Computed values

ordered PdSe₁.₂₅S₀.₇₅ (No. 146) | GGA-PBEsol (remark: doubtful: the cell and its end members may not have kept one structure) | PdSe₂–PdS₂ mixing energy (Pa3̄ endmembers as reference): 20.72 meV/atom
PdSeS (No. 198) | TPSS (remark: doubtful: it includes the strain energy of another functional's geometry) | PdSe₂–PdS₂ mixing energy (Pa3̄ endmembers as reference): 18.35 meV/atom